optB88-vdW//rev-vdW-DF2 gives C2H4-covered Si-terminated IrSi(011) (cell axes b < a < c) (simulation cell of 1.57 nm² in the surface plane) (remark: not checked against measurements) a mean adsorption energy per adsorbate (negative if bound) (0.6 per nm²) of -1.08 eV, a mean adsorption energy per adsorbate (negative if bound) (4.4 per nm²) of -1.23 eV and a mean adsorption energy per adsorbate (negative if bound) (5.1 per nm²) of -1.25 eV.

r²SCAN with HSE06 band edges predicts that C substituting for O (C_O) in C-type Y2O3 (dopant-favourable growth limit, (Δμ_C, Δμ_O) = (-0.22, -5.88) eV with respect to the elements) (remark: not checked against measurements) has a formation energy with Fermi level in mid gap of 3.25 eV.

r²SCAN ΔSCF on r²SCAN+rVV10 geometries gives a C atom (in C14H17Ru; bonded to H, 2 C and Ru; one of 7 alike) of the adsorbed product of the step Ru(EtCp)2 → C14H17Ru* + H* (Ru(EtCp)2 dissociates at a C-H bond of an ethyl's CH3) on Ru(0001) with one hcp-bound O atom per four top-layer Ru atoms (2×2 periodicity) (surface concentration Γ = 0.99 nm⁻²) (remark: not checked against measurements; the product may have lower forms) a core-level C 1s binding-energy shift (relative to C bonded to H, 2 C and Ru in gaseous Ru(EtCp)2, 1.43, 1.43 and 2.18 Å from its heavy neighbours, after adding the adsorbate-free surface's work function) of -0.21 eV, an initial-state part of the C 1s shift (relative to C bonded to H, 2 C and Ru in gaseous Ru(EtCp)2, 1.43, 1.43 and 2.18 Å from its heavy neighbours, after adding the adsorbate-free surface's work function) of 1.43 eV and a final-state (screening) part of the C 1s shift (relative to C bonded to H, 2 C and Ru in gaseous Ru(EtCp)2, 1.43, 1.43 and 2.18 Å from its heavy neighbours, after adding the adsorbate-free surface's work function) of -1.64 eV.

r2SCAN predicts that LiTaO3 (R3c) (LiNbO3-type structure, in shear on (0001) along [2-1-10], other stresses relaxed) has a lowest phonon frequency (of the zone-centre optical modes, negative if imaginary, at 12.2% shear strain) of 3.87 THz.

r²SCAN ΔSCF on r²SCAN+rVV10 geometries gives a surface Zn atom (bonded to 3 O, and to N of the adsorbate; 1.6 Å below the adsorbate-free surface's top heavy atom) beside intact adsorbed HNMe2 on bare, unpassivated amorphous InGaZnO4 (surface concentration Γ = 0.86 nm⁻²) (remark: its lab check passed, but had no case like this; one small patch, and a learned potential made the glass) a core-level Zn 2p3/2 binding-energy shift (relative to the substrate's own line) of 0.17 eV, an initial-state part of the Zn 2p3/2 shift (relative to the substrate's own line) of 0.11 eV and a final-state (screening) part of the Zn 2p3/2 shift (relative to the substrate's own line) of 0.06 eV.

rev-vdW-DF2 gives the reaction Ti(NH2)Br2* → Ti(NH2)Br* + Br* on N/Ti-terminated TiN(100) (remark: this method missed its lab check) an activation barrier from the adsorbed reactant of 0.70 eV.

r2SCAN gives W-site Au at the energy barrier top for 1/2[11-1] shear on (112) in W (Im-3m) (remark: not checked against measurements; the reference site may not be converged) a segregation energy (on the site nearest the fault plane, negative if bound) of -1.476 eV.

HSE06 on r²SCAN geometries predicts that an interstitial Cu atom in hydrogenated amorphous carbon (a-C:H) containing 36 at.% H (q = -1, midgap Fermi level, mean over the most stable site in each supercell) (remark: not checked against measurements; the glass is a bond-switching model; the glass settled further in some cells) has a solution energy (against a free Cu atom) of -0.26 eV.

r²SCAN ΔSCF on r²SCAN+rVV10 geometries gives a surface Si atom (bonded to 3 O, and to Cl of the adsorbate; 1.5 Å below the adsorbate-free surface's top heavy atom) beside reacted Si(nPr)Cl3 (split into C3H7Cl2Si (on O) and Cl (on Si)) on dried amorphous SiO2, with strained, exposed Si and 1.4 free OH per nm² (coverage 0.69 per nm²) (remark: its lab check passed, but had no case like this; one small patch, and a learned potential made the glass; the surface is metastable, as it has a lower form; other products may be lower) a core-level Si 2p3/2 binding energy (from the vacuum level of the adsorbate-free surface, calibrated to one measured line) of 109.17 eV, a core-level Si 2p3/2 binding-energy shift (relative to the substrate's own line) of 0.36 eV, an initial-state part of the Si 2p3/2 shift (relative to the substrate's own line) of 0.49 eV and a final-state (screening) part of the Si 2p3/2 shift (relative to the substrate's own line) of -0.13 eV.

DD-PBE0 on HSE06 geometries gives Ge on Al's site in wurtzite AlN (P63mc) (charge 0, spin 1/2, about Cs symmetry, nucleus: Al with 4 N at 1.89 to 1.90 Å, 5.22 Å from the atom with the most spin, mean of 2 alike) (remark: this charge is never the stable one; the isotropic part lacks core polarization) an isotropic ²⁷Al hyperfine coupling a of 10.7 MHz and an axial ²⁷Al hyperfine coupling b (A∥ = a + 2b) of 0.40 MHz.

r²SCAN with spin–orbit coupling + Boltzmann transport with a constant mean free path gives YNiGa4 (Cmcm) (at the r2SCAN equilibrium geometry, lattice constants ordered a < c < b) (remark: the same calculation in r2SCAN missed its lab check) an ordinary weak-field Hall coefficient at 295 K (negative if electron-like) (field along a) of -0.068 ×10⁻¹⁰ m³/C, an ordinary weak-field Hall coefficient at 295 K (negative if electron-like) (field along b) of 2.84 ×10⁻¹⁰ m³/C, an ordinary weak-field Hall coefficient at 295 K (negative if electron-like) (field along c) of 3.41 ×10⁻¹⁰ m³/C and an ordinary weak-field Hall coefficient at 295 K (negative if electron-like) (averaged over directions) of 2.06 ×10⁻¹⁰ m³/C.

LDA on r²SCAN+rVV10 geometries gives a free-standing (111) film of 5 cation layers cut from monoclinic (P21/c) Hf0.5Zr0.5O2 (Hf and Zr in alternate planes, with 6 H2O taken up on each face per 49 Å² cell) (remark: not checked against measurements; some molecules are loosely bound and turn easily; sensitive to the arrangement of H) a magnitude of the difference between its faces' vacuum levels of 0.04 eV.

PBEsol predicts that ScCu2Si2 (I4/mmm) (remark: not checked against measurements) has a Fermi surface area summed over both spins of 17.2 Å⁻², a mean Fermi velocity of 7.30 ×10⁵ m/s and a density of states at the Fermi level of 0.221 states/(eV atom).

HSE06 gives a complex of a substitutional As atom and a substitutional Zn atom (As_Si–Zn_Si) in diamond cubic Si (Fd-3m) (charge 0, spin 1/2, about Cs symmetry, nucleus: Zn with 3 Si at 2.34 to 2.42 Å and 1 As at 2.45 Å, part of the defect, 2.41 Å from the atom with the most spin) a quadrupole coupling eQVzz/h of ⁶⁷Zn of -26.2 MHz, a field-gradient asymmetry η of 0.28, a net spin on the atom (in its Voronoi cell) of 0.125 electrons, a net s spin on the atom (in its PAW sphere) of -0.003 electrons, a net p spin on the atom (in its PAW sphere) of 0.061 electrons and a net d spin on the atom (in its PAW sphere) of 0.009 electrons.

a collision-limit estimate on CCSD(T)//PBE0-D3(BJ) gives the gas-phase reaction Ru(PhEt)(chd) → Ru(chd) + PhEt (PhEt: ethylbenzene, chd: 1,3-cyclohexadiene) (remark: not checked against measurements) a log10 of an upper bound on the high-pressure rate constant in s⁻¹ (200 °C) of -17.5, a log10 of an upper bound on the high-pressure rate constant in s⁻¹ (300 °C) of -11.0 and a log10 of an upper bound on the high-pressure rate constant in s⁻¹ (400 °C) of -6.4.

PBEsol on HSE06 geometries predicts that a Si dangling bond (backed by three Si) (charge -1; 0.6 Å into the Si from the interface; nearest its centre are Si at 0.0 Å, Si at 2.4 Å and Si at 2.4 Å) in a stack of SiO2 film on the Si(001) substrate in model 3 (remark: atoms' shifts narrowly missed their lab check; one small model of the interface) has an initial-state Si 2p binding-energy shift caused by the defect (mean over 2 atoms 3.7 Å from the defect's centre, the lower in value of 2 sorts there) of -0.41 eV, an initial-state Si 2p binding-energy shift caused by the defect (one atom 3.7 Å from the defect's centre, the higher in value of 2 sorts there) of -0.27 eV, an initial-state Si 2p binding-energy shift caused by the defect (one atom 3.9 Å from the defect's centre) of -0.37 eV, an initial-state O 1s binding-energy shift caused by the defect (one atom 3.9 Å from the defect's centre) of -0.31 eV, an initial-state Si 2p binding-energy shift caused by the defect (mean over 3 atoms 4.0 Å from the defect's centre) of -0.38 eV and an initial-state O 1s binding-energy shift caused by the defect (one atom 4.0 Å from the defect's centre) of -0.28 eV.